First-principles data

1. Ga-vacancy defect near the interface of a pseudomorphically strained Al0.5Ga0.5N epilayer on GaN(0001), 4.2 Å deep in GaN from interface 2, the N-polar (000-1) face of GaN in contact with Al0.5Ga0.5N, 4-fold N coordinated: HISS (remark: one site in one model; the defect moves or rebonds away from this site; a broken-symmetry spin state; the same calculation in HSE06 missed its lab check) effective correlation energy U for defect charge q = +2 -1.10 eV, effective correlation energy U for defect charge q = +1 0.94 eV
2. amorphous mixed oxide of indium, gallium and zinc in the atomic proportions 3:2:1, In atom (bonded to 5 O; to 6 O without the defect; 2.92 Å from the defect) at interstitial H (charge +1; as a hydroxyl; nearest metals Ga at 2.4 Å, Ga at 2.6 Å, Ga at 2.6 Å, In at 2.6 Å and In at 2.9 Å): r²SCAN (remark: not checked against measurements; a learned potential made the glass; without the cell's charged background, about 0.2 eV higher per unit of positive charge; with the core hole its sign may differ) initial-state ΔBE(In 1s) vs. the In mean in the defect-free film 0.43 eV, ΔEB(In 1s, initial state) with respect to the same site in the defect-free cell 0.05 eV
3. Al3Nb (I4/mmm, no. 139), vanadium substituting for Nb: RPBE on r²SCAN geometries (remark: not checked against measurements) defect formation energy of dissolved V, chemical potentials fixed by bulk V and bulk Nb 0.64 eV
4. the reaction Al(CH3CH(CH2)CH3)2* + RuF5* → Al(CH3CH(CH2)CH3)2F* + RuF4* on Al/Ru-terminated RuAl(110): harmonic transition-state theory on r²SCAN+rVV10//rev-vdW-DF2 (remark: the same calculation in rev-vdW-DF2 missed its lab check on barriers; a lower minimum lies just before the saddle; the slab's lower magnetic state isn't used) log10 of the forward rate constant in site⁻¹ s⁻¹ at 200 °C and unit coverages 9.4, log10 of the forward rate constant in site⁻¹ s⁻¹ at 300 °C and unit coverages 10.1, log10 of the forward rate constant in site⁻¹ s⁻¹ at 400 °C and unit coverages 10.5
5. the gas-phase oxidative addition Ir(Me-amd)(CO)2 + SiH2Cl2 → IrH(Me-amd)(SiHCl2)(CO)2, Me-amd: N,N'-dimethylacetamidinate: transition-state theory with Eckart tunneling on ωB97M-V//ωB97X-D3(BJ) (remark: this method missed its lab check on rates; may be far slower at low pressure) log10 of the high-pressure-limit rate constant (cm³ molecule⁻¹ s⁻¹) at 100 °C -19.5, log10 of the high-pressure-limit rate constant (cm³ molecule⁻¹ s⁻¹) at 200 °C -18.6, log10 of the high-pressure-limit rate constant (cm³ molecule⁻¹ s⁻¹) at 300 °C -18.1, log10 of the high-pressure-limit rate constant (cm³ molecule⁻¹ s⁻¹) at 400 °C -17.7
6. amorphous In2O3, O atom (bonded to 4 In at 2.09 to 2.22 Å), undefected host, quenched structure no. 5: HSE06 on r²SCAN geometries (remark: such values missed their lab check; a learned potential made the glass) ¹⁷O quadrupole coupling C_Q (eQV_zz/h) -0.97 MHz
7. sapphire (Al2O3), Mg–N defect pair (Mg_Al–N_O), charge +3, spin 1/2, about C1 symmetry, nucleus: Mg with 5 O at 1.89 to 2.16 Å and 1 N at 2.11 Å, part of the defect, 2.11 Å from the atom with the most spin: PBEsol on HSE06 geometries CQ(²⁵Mg) -13.8 MHz, Voronoi spin population of the atom 0.007 electrons
8. hafnon (HfO4Si), Si–Si defect pair (Si_Hf–Si_Hf), charge -1, spin 1/2, about C1 symmetry, nucleus: Si with 4 O at 1.60 to 1.68 Å, part of the defect, 2.89 Å from the atom with the most spin: PBEsol on HSE06 geometries (remark: this charge is never the stable one; the isotropic part lacks core polarization) Si-29 contact hyperfine constant 2.56 MHz, anisotropic ²⁹Si hyperfine constant b (A∥ = a + 2b) -2.06 MHz
9. pristine AlN (10-10) facet, surface Al atom (bonded to 3 N, and to N of the adsorbate; level with the adsorbate-free surface's top heavy atom) beside intact adsorbed Hf(NMe2)4, areal coverage of 0.59 per square nanometer: PBEsol ΔSCF on r²SCAN+rVV10 geometries (remark: its lab check passed, but had no case like this; partly dissociated, with a bond stretched by over 18%) XPS chemical shift of Al 2p3/2 from the substrate component 0.52 eV
10. gaseous AsCl2(SMe), name: dichloro(methanethiolato)arsine: binary-encounter-Bethe (BEB) theory on G0W0 levels//ωB97X-D3(BJ) (remark: not checked against measurements) electron-impact TICS at 10 eV 0.0373 Å², electron-impact TICS at 12 eV 0.785 Å², electron-impact TICS at 15 eV 3.18 Å², electron-impact TICS at 20 eV 7.53 Å², electron-impact TICS at 30 eV 13.2 Å², electron-impact TICS at 50 eV 17.3 Å²
11. Si, Se–Ni defect pair (Se_Si–Ni_i), charge +1, spin 1/2, about Cs symmetry, nucleus: Si with 3 Si at 2.33 to 2.35 Å and 1 Se at 2.46 Å, 4.14 Å from the atom with the most spin: PBEsol on HSE06 geometries (remark: probably depends on the cell's size) Voronoi spin population of the atom 0.082 electrons
12. baddeleyite-type HfO2, In–S defect pair (In_Hf–S_O), charge 0, spin 1/2, on the O site with 3 Hf at a mean 2.08 Å, about C1 symmetry, nucleus: O with 3 Hf at 2.08 to 2.14 Å, 2.99 Å from the atom with the most spin: HSE (remark: this charge is never the stable one) isotropic hyperfine parameter a for ¹⁷O -7.05 MHz, electron–nuclear dipolar coupling constant T for ¹⁷O (A∥ = A_iso + 2T) -4.14 MHz, ¹⁷O CQ 1.88 MHz, nuclear quadrupole coupling asymmetry η 0.56, Voronoi spin population of the atom 0.028 electrons, site-projected net spin of s character (PAW sphere) 0.001 electrons
13. GaN, Fe–Sc defect pair (Fe_Ga–Sc_Ga), charge +1, spin 2, about C1 symmetry, nucleus: Ga with 4 N at 1.93 to 2.01 Å, 3.15 Å from the atom with the most spin: PBEsol on HSE06 geometries e²qQ/h for ⁶⁹Ga 20.5 MHz, Voronoi spin population of the atom 0.007 electrons
14. polar orthorhombic (Pca21) Hf0.5Zr0.5O2 with Y on 6.25% of the cation sites and H on 3.12% of the anion sites, zero stress, single Hf15Zr15Y2O62H2 SQS, single domain, axis 1 ∥ long axis, axis 3 ∥ P (fluorite reference): DFT-LDA (remark: not checked against measurements) elastic constant C44 88 GPa, elastic constant C55 90 GPa, elastic constant C66 127 GPa
15. rutile GeO2 (P42/mnm, no. 136), Ge vacancy defect (Vac_Ge), net spin moment: 2 μB for charge -2, 1 μB for charge -3: DD-r²SCAN (remark: the carrier changes its orbital on the way; such barriers missed their lab check, and real ones can be far lower) Marcus electron-capture barrier, q = -2 0.16 eV, hole capture barrier from Marcus theory (initial charge state -3) 0.18 eV
16. α-cristobalite SiO2(101) with a single-silanol density of 4.9 nm⁻², band of the Si-O stretch of OH bonded to Ga and Si (mixed with the Si-O stretch of OH bonded to Hf and Si; one mode per cell) at the reacting site after the step Ga-O-H* + HfCl4 → Ga-O-HfCl3* + HCl (earlier: GaMe3 binds at O-H and loses Me as CH4, then H2O replaces the grafted group's Me with OH, releasing CH4 (twice)), 1.6 nm² per periodic cell: GGA-PBEsol (remark: not checked against measurements; another conformer than in r2SCAN+rVV10; the product may have lower forms) integrated IR absorption intensity per cell, polarised along the surface normal 12 km/mol
17. CSi (P63mc, no. 186), arsenic on the silicon sublattice at the Si core of a basal 90° Shockley partial, 4H polytype, Burgers vector 1/3⟨1-100⟩, line along ⟨11-20⟩, glide plane (0001), core structure: glide set, with the double-period reconstruction, one defect per 12.3 Å of line: dielectric-dependent r²SCAN hybrid on r²SCAN geometries (remark: the same calculation in r2SCAN missed its lab check in Si) defect–dislocation interaction energy at defect charge q = +1, with attraction counted as positive 0.95 eV
18. monoclinic O2Zr, Pt substituting for Zr (Pt_Zr), Q = +2, S = 1, ~C1: DD-PBE0 on HSE06 geometries (remark: a lower, rearranged state exists) total spin-up minus spin-down population of the O atoms 1.47 electrons, total spin-up minus spin-down population of the Pt atoms 0.56 electrons, total spin-up minus spin-down population of the Zr atoms -0.02 electrons
19. low-density a-InGaZnO4 model with ρ = 5.53 g·cm⁻³, O atom (neighbours Ga at 1.91 Å (which has 5 O), Zn at 1.97 Å (4 O), Zn at 2.13 Å (4 O), In at 2.15 Å (5 O)), defect-free quenched configuration #5, spectral broadening 1 eV, measured ZnO peak used as the energy calibration standard: LAK with a full core hole on r²SCAN geometries (remark: such values missed their lab check; a learned potential made the glass) onset energy of the oxygen K-edge NEXAFS spectrum at the 0.25 Mb level 532.24 eV, absorption-weighted mean photon energy ⟨E⟩ at the O K edge from 528 to 548 eV 538.38 eV, position of the only O K-edge absorption peak 535.0 eV
20. Si3Ge:S (P-4m2, [S] = 7.5×10²⁰ cm⁻³, 6.25% of Ge sites), ordered alloy phase, periodic dopants in the neutral charge state, undoped r2SCAN lattice vectors, spin-orbit effects omitted: TASK on r²SCAN geometries (remark: not checked against measurements; its carriers are neither clearly free nor bound) Ec(0.33 of Γ→Z) − E_CBM in the undoped host 0.254 eV
21. a-Ga-Zn-O (cation ratio Ga:Zn = 2:1), O atom (neighbours Ga at 1.79 Å (which has 4 O), Ga at 1.88 Å (4 O), Zn at 1.94 Å (4 O)), undefected host, quenched structure no. 8: r²SCAN ΔSCF (remark: not checked against measurements; a learned potential made the glass) EB(O 1s) − ⟨EB(O 1s, defect-free film)⟩ -0.04 eV
22. RuSi (Pm-3m, no. 221), V_Si–I complex, I adjacent to 8 Ru and 6 Si, including the cost of creating the vacancy, HI as I source with H2 as by-product, elemental reservoir for the removed Si: r²SCAN+rVV10 on rescaled r²SCAN geometries (remark: not checked against measurements) dissolution energy neglecting zero-point vibrations 6.34 eV, energy of dissolution (r2SCAN ZPVE included) 6.36 eV
23. bare Pt(111), Al atom (in C4H10AlO; bonded to O and C, and to 2 Pt of the surface) of the adsorbed product of the step AlMe2(OiPr) → AlMe(OiPr)* + Me*, coverage 0.94 per nm²: PBEsol ΔSCF on r²SCAN+rVV10 geometries (remark: not checked against measurements; the program warned about the relaxation's electronic state; the product may have lower forms) core-level Al 2p3/2 binding-energy shift (relative to Al bonded to O and 2 C in gaseous AlMe2(OiPr), after adding the adsorbate-free surface's work function) -1.12 eV
24. Si vacancy (V_Si) near the Al2O3/4H-SiC(0001) interface, 4.0 Å into the 4H-SiC from interface 2, the C face, (000-1), of 4H-SiC against Al2O3, at a site bonded to 4 C, Fermi level at the VBM of 4H-SiC, against Si: HSE (remark: one site in one model; the defect moves or rebonds away from this site; includes a wider rearrangement of the stack; involves a charge that breaks a bond of the interface's own; not converged with the cell's size; not checked against measurements) formation energy for a defect charge of -2 8.66 eV, formation energy for a defect charge of -3 11.07 eV
25. amorphous Ga-Zn oxide (Ga:Zn = 1:1), O atom (bonded to 3 Ga; 2.62 Å from the defect) at an O vacancy holding two H (charge 0; as two H on metals; the missing O was bonded to 2 Ga and 1 Zn; nearest metals Ga at 1.8 Å, Zn at 2.0 Å, Zn at 3.0 Å, Zn at 3.1 Å and Ga at 3.2 Å): r²SCAN (remark: not checked against measurements; a learned potential made the glass; includes a lasting rearrangement of the glass; with the core hole its sign may differ) initial-state ΔBE(O 1s) vs. the O mean in the defect-free film 0.32 eV, ΔEB(O 1s, initial state) with respect to the same site in the defect-free cell -0.18 eV
26. amorphous In-Ga-Zn oxide (In:Ga:Zn = 1:3:6), Zn atom (bonded to 4 O at 1.95 to 2.01 Å), defect-free, quenched sample 6: HSE06 on r²SCAN geometries (remark: such values missed their lab check; a learned potential made the glass) ⁶⁷Zn quadrupole coupling constant (C_Q) -10.6 MHz
27. diffusion of the Si vacancy along the coincidence interface of C54 TiSi2(001) with N-terminated TiN(111), surface unit cell ratio 7:19, rotation angle 4.2°, TiN strain -3.1% and -3.6%, axis convention a < b < c: GGA-PBEsol (remark: the same calculation in r2SCAN missed its lab check; an idealized interface) segregation energy referenced to the identical defect in bulk TiSi2 (negative values favor segregation) -3.08 eV
28. bare (110)-oriented tantalum surface, surface Ta atom (bonded to 10 Ta, and to N of the adsorbate; 0.4 Å above the adsorbate-free surface's top heavy atom) beside intact adsorbed SiMe3(NHSiMe3), areal coverage of 0.81 per square nanometer: RPBE ΔSCF on r²SCAN+rVV10 geometries (remark: its lab check passed, but had no case like this) Ta 4f7/2 core-level binding energy relative to EF (calibrated against one experimental peak) 22.37 eV, XPS chemical shift of Ta 4f7/2 from the substrate component 0.80 eV
29. elementary step HCOOH* → CHOH* + O* on CO-covered Ir(111) with 7.8 preadsorbed CO per nm², slab cell with a surface area of 1.03 nm²: r²SCAN+rVV10//rev-vdW-DF2 (remark: the same calculation in rev-vdW-DF2 missed its lab check on clean surfaces' barriers; the layer rearranges into a higher form than its reference, and a lower one may exist; the barrier may be too high, as the path starts above the reactants' lowest state) reverse barrier referenced to the products adsorbed separately 0.85 eV
30. Ge (Fd-3m, no. 227), Si_Ge at a Lomer edge dislocation, Burgers vector 1/2⟨110⟩, line along ⟨110⟩, glide plane (001), core structure: 5/7 ring, one defect per 16.1 Å of line: HSE06 on r²SCAN geometries (remark: not checked against measurements; an electronic state is unsure; the crystal between the cell's cores is strongly sheared) equilibrium charge state q at the dislocation core for EF = E_VBM + 12% of Eg 0.00 e, most stable charge state in the bulk with the Fermi level 12% of the way up the gap 0.00 e
31. [Sc(H2PO4)2(H2O)4]+ (solvent: water), octahedral, singlet, ligand bound by 2 phosphoryl O, protonated at phosphoryl O ×4; ligand, in any protonation state: phosphate: ωB97M-V/SMD//B3LYP-D4 with 12 explicit outer waters total IAO charge on the outer water molecules 0.64 e
32. a Si vacancy with added 2 H near the interface of HfO2 on Si(001), 3.1 Å into the Si from interface 1, the upper (001) face of Si against HfO2: HSE (remark: one site in one model; shallow levels aren't counted; the passivant doesn't stay bonded at the defect; includes a wider rearrangement of the stack; its rebonding leaves an atom further out short of a bond; its depth differs with its charge) stable charge state at the Si VBM 4 e, equilibrium charge state at EF = EC in Si -1 e